1. RuCeAsN (space group P4/nmm, No. 129), (001) facet: learned potential, on a structure that it relaxed and DFT didn't adsorption energy of H by a learned potential, on a structure that it relaxed and DFT didn't -0.39 eV, adsorption energy of OH by a learned potential, on a structure that it relaxed and DFT didn't -1.86 eV, adsorption energy of H less that of OH by a learned potential, on a structure that it relaxed and DFT didn't 1.47 eV